| Formula | Space group | System | Method | Remark | Result |
|---|---|---|---|---|---|
| L10 NiPd | P4/mmm | (110) surface, 11.5 Å film | PBE | - | DOS within ~0.2 eV of E_F 1.666 states/eV per atom; spin polarisation in the vicinity of the Fermi level -77.27 %; highest spin moment of any atom 0.869 μB |
| vacancy-ordered double perovskite Cs2WCl6 | Fm-3m | (110) surface, 10.7 Å film | r2SCAN | - | DOS within ~0.2 eV of E_F 1.574 states/eV per atom |
| Ba3Al2Si2 | Immm | (010) surface, 5.1 Å film | PBE | - | DOS within ~0.2 eV of E_F 1.009 states/eV per atom |
| Au2NdSi2(100) surface | I4/mmm | film thickness 4.3 Å | r2SCAN | not the ground state | DOS within ~0.2 eV of E_F 0.797 states/eV per atom; spin polarisation in the vicinity of the Fermi level 53.94 %; highest spin moment of any atom 3.016 μB |
| Bi2Ca | Cmcm | - | revPBE+D3(BJ) | doubtful | DOS within ~0.2 eV of E_F 0.389 states/eV per atom |
| ZrHf | - | slab model of the (11-20) surface, ~8 Å thick | LDA | doubtful | DOS within ~0.2 eV of E_F 0.973 states/eV per atom |
| NbTaC2 | - | slab model of the (10-10) surface, ~8 Å thick, outermost C replaced by P | PBE | - | DOS within ~0.2 eV of E_F 0.617 states/eV per atom |
| BaMn2P2 | - | (101) film, about 7 Å thick, with As for the outermost P | PBEsol | - | DOS within ~0.2 eV of E_F 0.786 states/eV per atom; spin polarisation in the vicinity of the Fermi level -50.55 %; highest spin moment of any atom 2.740 μB |
| TiGeSb | P4/nmm | - | PBEsol | - | DOS within ~0.2 eV of E_F 0.443 states/eV per atom |
| Ga4Ni3 | C2/m | - | PBE | - | DOS within ~0.2 eV of E_F 0.465 states/eV per atom |
| PtCu2 | P21/m | (010) surface, 5.4 Å film | PBEsol | - | DOS within ~0.2 eV of E_F 0.498 states/eV per atom |
| Al2In2AuCo | R-3m | - | PBE | - | DOS within ~0.2 eV of E_F 0.521 states/eV per atom |